We ran LDA on Zr3In in P63/mmc and found that its lowest ω_opt(Γ) (< 0 if imaginary) is 79.48 1/cm.

We ran r2SCAN on A15 Nb3Rh (under biaxial strain of +2% in the (111) plane) and found that its lowest ω_opt(Γ) (< 0 if imaginary) is 102.9 1/cm.

We ran BEEF-vdW on NbRh in P4/mmm and found that its lowest ω_opt(Γ) (< 0 if imaginary) is 150.4 1/cm.

We ran HSE06 on Nb6InBi in Pm-3 and found that its lowest ω_opt(Γ) (< 0 if imaginary) is -111.8 1/cm.